| Crystal | Space group | Functional | Incompressibility [GPa] |
|---|---|---|---|
| Zn₄MoTi₅ | No. 123 | SevenNet-l3i5 (machine-learned potential) | 117 |